Simulation summary

Q: What does PBE give for YSc2In2N5 (R3m)?
A: The calculated band gap is 1.2 eV.

Task: estimate the PBE+D3 result for MgSnPbBr6 (P312) (at 8 GPa).
Answer: calculated band gap 1.5 eV

Q: What does PBE+D3(BJ) give for ordered SnS0.5Se1.5 (P3m1) (on the lattice of Pt2SSe3)?
A: The calculated band gap is 0.0 eV.

Q: What does r2SCAN give for AlTaO4 (aluminum orthotantalate) (Cmmm)?
A: The calculated band gap is 2.3 eV.

Task: estimate the r2SCAN result for Sb2PAs (P2_13).
Answer: calculated band gap 0.0 eV

Q: What does MS2 give for RhCo (P-6m2) (+3% biaxial strain in the (0001) plane, other dimensions held)?
A: The calculated band gap is 0.0 eV.

Q: What does HSE06@PBE give for BaCaMg4As4 (P2/m) (-0.8% biaxial strain in the (001) plane)?
A: The calculated band gap is 1.7 eV.

Task: estimate the HSE06 result for Al3V3N8 (R-3m).
Answer: calculated band gap 1.2 eV

Q: What does PBE give for a sheet of HfZrS4 (+1.5% biaxial strain in its plane)?
A: The calculated band gap is 1.3 eV.

Task: estimate the HSE06 result for a sheet of CrOCl (+2.4% biaxial strain in its plane).
Answer: calculated band gap 3.3 eV

Task: estimate the r2SCAN+D3(BJ) result for ordered InSe0.5S0.5 (Pnma).
Answer: calculated band gap 1.1 eV

Q: What does GW (G0W0 from PBEsol) give for cubic lead(II) titanate (Pm-3m)?
A: The calculated band gap is 3.1 eV.